formula	symmetry	theory	remark	Cs₂PuCl₆–Cs₂PuBr₆ mixing energy (P3̄m1 endmembers as reference) [meV/atom]
Cs₂PuBr₃Cl₃	#1	TM	doubtful: it includes the strain energy of another functional's geometry	4.616